Computed values

formula; space group; method; result
La5RuSi2; Pbam, No. 55; r2SCAN meta-GGA; "n(Si 3p) per atom summed over filled states 3.0; occupied Si 3p band centre relative to EF -1.57 eV"
K2AgAuO4; Amm2; r2SCAN meta-GGA; "n(K 3p) per atom summed over filled states 6.0; centre of gravity of the occupied K 3p states with respect to the top of the valence band -12.31 eV; n(Ag 4d) per atom summed over filled states 9.0; centre of gravity of the occupied Ag 4d states with respect to the top of the valence band -4.54 eV; n(Au 5d) per atom summed over filled states 8.8; centre of gravity of the occupied Au 5d states with respect to the top of the valence band -3.87 eV"
Hg3As2Br2; P-1; r2SCAN+rVV10; "n(Hg 5d) per atom summed over filled states 9.9; centre of gravity of the occupied Hg 5d states with respect to the top of the valence band -6.82 eV; n(As 4s) per atom summed over filled states 1.8; centre of gravity of the occupied As 4s states with respect to the top of the valence band -10.46 eV; n(As 4p) per atom summed over filled states 3.7; centre of gravity of the occupied As 4p states with respect to the top of the valence band -2.74 eV"
SrTa3Se6; P6_3/mcm, No. 193; r2SCAN+rVV10; "n(Ta 5d) per atom summed over filled states 4.0; occupied Ta 5d band centre relative to EF -2.76 eV; n(Se 4p) per atom summed over filled states 4.5; occupied Se 4p band centre relative to EF -3.58 eV"
Ba2CuO2Br; R-3m, No. 166; r2SCAN+rVV10; "n(Br 4p) per atom summed over filled states 5.7; centre of gravity of the occupied Br 4p states with respect to the top of the valence band -3.32 eV"
CaMg14ZnO16; Pmmm, No. 47; r2SCAN meta-GGA; "n(Zn 3d) per atom summed over filled states 9.9; centre of gravity of the occupied Zn 3d states with respect to the top of the valence band -4.65 eV; n(O 2p) per atom summed over filled states 5.5; centre of gravity of the occupied O 2p states with respect to the top of the valence band -2.68 eV"
Li2AgAsO4; I-42m, No. 121; r2SCAN meta-GGA; "n(O 2p) per atom summed over filled states 5.1; centre of gravity of the occupied O 2p states with respect to the top of the valence band -3.58 eV"
NaTlSnF6; P312, No. 149; r2SCAN meta-GGA; "n(Sn 5p) per atom summed over filled states 0.7; centre of gravity of the occupied Sn 5p states with respect to the top of the valence band -4.16 eV; n(F 2p) per atom summed over filled states 5.6; centre of gravity of the occupied F 2p states with respect to the top of the valence band -2.71 eV"
Mn2Co4Ga2C; I4/mmm, No. 139; r2SCAN meta-GGA; "n(Mn 3d) per atom summed over filled states 5.7; occupied Mn 3d band centre relative to EF -2.69 eV; n(Co 3d) per atom summed over filled states 7.8; occupied Co 3d band centre relative to EF -2.23 eV; n(Ga 4s) per atom summed over filled states 1.2; occupied Ga 4s band centre relative to EF -7.57 eV"
Fr2TlInF6; Fm-3m, No. 225; r2SCAN meta-GGA; "n(In 5p) per atom summed over filled states 0.6; centre of gravity of the occupied In 5p states with respect to the top of the valence band -3.94 eV; n(F 2p) per atom summed over filled states 5.7; centre of gravity of the occupied F 2p states with respect to the top of the valence band -2.61 eV"
Ga2Ti7O6; C2/m; r2SCAN meta-GGA; "n(O 2p) per atom summed over filled states 4.9; occupied O 2p band centre relative to EF -6.35 eV"
C14H10O6S; P2_1/m, No. 11; r2SCAN+rVV10; "n(S 3p) per atom summed over filled states 1.8; centre of gravity of the occupied S 3p states with respect to the top of the valence band -6.54 eV"
Hf2VAuN; P4/mmm; r2SCAN meta-GGA; "n(Hf 5d) per atom summed over filled states 2.9; occupied Hf 5d band centre relative to EF -3.03 eV; n(V 3d) per atom summed over filled states 3.8; occupied V 3d band centre relative to EF -1.97 eV; n(Au 5d) per atom summed over filled states 9.4; occupied Au 5d band centre relative to EF -5.46 eV"
Sb2OF8; P2/c, No. 13; r2SCAN+rVV10; "n(F 2p) per atom summed over filled states 5.5; centre of gravity of the occupied F 2p states with respect to the top of the valence band -2.32 eV"
K2PbBr6; P2_1/c, No. 14; r2SCAN+rVV10; "n(K 3p) per atom summed over filled states 6.0; centre of gravity of the occupied K 3p states with respect to the top of the valence band -11.72 eV; n(Pb 6s) per atom summed over filled states 1.4; centre of gravity of the occupied Pb 6s states with respect to the top of the valence band -7.47 eV; n(Pb 6p) per atom summed over filled states 1.8; n(Br 4p) per atom summed over filled states 5.4"
HfTi2Ni; P4/mmm, No. 123; r2SCAN meta-GGA; "n(Hf 5d) per atom summed over filled states 3.3; occupied Hf 5d band centre relative to EF -1.50 eV; n(Ti 3d) per atom summed over filled states 2.9; occupied Ti 3d band centre relative to EF -1.63 eV; n(Ni 3d) per atom summed over filled states 8.8; occupied Ni 3d band centre relative to EF -2.45 eV"
C10H10FeN12O2; P2_1/c, No. 14; r2SCAN+rVV10; "n(N 2p) per atom summed over filled states 3.2; centre of gravity of the occupied N 2p states with respect to the top of the valence band -5.29 eV; n(H 1s) per atom summed over filled states 0.5; centre of gravity of the occupied H 1s states with respect to the top of the valence band -7.53 eV"
La2Pt3AuSb4; P-4m2, No. 115; r2SCAN meta-GGA; "n(La 5d) per atom summed over filled states 2.1; occupied La 5d band centre relative to EF -2.79 eV; n(La 4f) per atom summed over filled states 0.2; occupied La 4f band centre relative to EF -1.72 eV; n(Pt 5d) per atom summed over filled states 9.1; occupied Pt 5d band centre relative to EF -3.86 eV"
rock-salt yttrium phosphide; Fm-3m, No. 225; r2SCAN meta-GGA; "n(Y 4d) per atom summed over filled states 1.9; n(P 3p) per atom summed over filled states 4.0; occupied P 3p band centre relative to EF -2.18 eV"
MgMnWO6; P4_2nm, No. 102; r2SCAN+U; "n(Mn 3d) per atom summed over filled states 4.7; centre of gravity of the occupied Mn 3d states with respect to the top of the valence band -4.34 eV; n(W 5d) per atom summed over filled states 2.9; centre of gravity of the occupied W 5d states with respect to the top of the valence band -4.80 eV; n(O 2p) per atom summed over filled states 5.0; centre of gravity of the occupied O 2p states with respect to the top of the valence band -3.06 eV"
BaIrGa3; Imma, No. 74; r2SCAN meta-GGA; "n(Ba 5p) per atom summed over filled states 5.9; occupied Ba 5p band centre relative to EF -14.06 eV; n(Ir 5d) per atom summed over filled states 8.1; occupied Ir 5d band centre relative to EF -3.27 eV; n(Ga 4s) per atom summed over filled states 1.2; occupied Ga 4s band centre relative to EF -6.73 eV"
NbV2B; Cmcm, No. 63; r2SCAN meta-GGA; "n(Nb 4d) per atom summed over filled states 4.3; occupied Nb 4d band centre relative to EF -1.96 eV; n(V 3d) per atom summed over filled states 3.8; occupied V 3d band centre relative to EF -1.56 eV; n(B 2p) per atom summed over filled states 2.7; occupied B 2p band centre relative to EF -2.81 eV"
Y8RhIn3; P6_3mc, No. 186; r2SCAN meta-GGA; "n(Y 4d) per atom summed over filled states 2.0; occupied Y 4d band centre relative to EF -1.58 eV; n(Rh 4d) per atom summed over filled states 8.3; occupied Rh 4d band centre relative to EF -2.70 eV; n(In 5s) per atom summed over filled states 1.2; occupied In 5s band centre relative to EF -5.87 eV"
RbZn2AsH2; Cmcm, No. 63; r2SCAN meta-GGA; "n(Rb 4p) per atom summed over filled states 6.0; centre of gravity of the occupied Rb 4p states with respect to the top of the valence band -11.44 eV; n(Zn 3d) per atom summed over filled states 10; centre of gravity of the occupied Zn 3d states with respect to the top of the valence band -7.07 eV; n(As 4s) per atom summed over filled states 1.8; centre of gravity of the occupied As 4s states with respect to the top of the valence band -9.63 eV"
Mg4IrPt3; P4/mmm, No. 123; r2SCAN meta-GGA; "n(Ir 5d) per atom summed over filled states 8.6; occupied Ir 5d band centre relative to EF -2.15 eV; n(Pt 5d) per atom summed over filled states 9.4; occupied Pt 5d band centre relative to EF -3.36 eV"
Fe2Co3Si; Cmmm, No. 65; r2SCAN meta-GGA; "n(Fe 3d) per atom summed over filled states 6.6; occupied Fe 3d band centre relative to EF -3.73 eV; n(Co 3d) per atom summed over filled states 7.9; occupied Co 3d band centre relative to EF -2.93 eV; n(Si 3p) per atom summed over filled states 3.2; occupied Si 3p band centre relative to EF -5.16 eV"
SrPdRuO6; P312; r2SCAN meta-GGA; "n(Pd 4d) per atom summed over filled states 7.8; occupied Pd 4d band centre relative to EF -4.34 eV; n(Ru 4d) per atom summed over filled states 5.4; occupied Ru 4d band centre relative to EF -4.79 eV; n(O 2p) per atom summed over filled states 4.8; occupied O 2p band centre relative to EF -3.32 eV"
C6H16Cu2N2O12; P-1, No. 2; r2SCAN+rVV10; "n(C 2p) per atom summed over filled states 2.2; centre of gravity of the occupied C 2p states with respect to the top of the valence band -6.11 eV; n(O 2p) per atom summed over filled states 4.9; centre of gravity of the occupied O 2p states with respect to the top of the valence band -4.18 eV"
Sr2Y2Sn2O; I4/mmm, No. 139; r2SCAN meta-GGA; "n(O 2p) per atom summed over filled states 5.0; occupied O 2p band centre relative to EF -5.34 eV"
Sc8Sb3PTe4; R-3m; r2SCAN meta-GGA; "n(P 3p) per atom summed over filled states 4.1; occupied P 3p band centre relative to EF -3.61 eV; n(Te 5s) per atom summed over filled states 1.7; occupied Te 5s band centre relative to EF -12.42 eV; n(Te 5p) per atom summed over filled states 4.7; occupied Te 5p band centre relative to EF -4.04 eV"
Bi2In4S9; P-3c1, No. 165; r2SCAN meta-GGA; "n(Bi 6s) per atom summed over filled states 2.0; centre of gravity of the occupied Bi 6s states with respect to the top of the valence band -9.78 eV; n(Bi 6p) per atom summed over filled states 2.1; n(In 5s) per atom summed over filled states 0.9; centre of gravity of the occupied In 5s states with respect to the top of the valence band -6.12 eV; n(In 5p) per atom summed over filled states 1.5"
FeGa2VO6; C2/c, No. 15; r2SCAN+U; "n(Fe 3d) per atom summed over filled states 6.2; centre of gravity of the occupied Fe 3d states with respect to the top of the valence band -3.47 eV; n(Ga 4s) per atom summed over filled states 0.5; centre of gravity of the occupied Ga 4s states with respect to the top of the valence band -7.60 eV; n(Ga 4p) per atom summed over filled states 0.7; centre of gravity of the occupied Ga 4p states with respect to the top of the valence band -5.50 eV"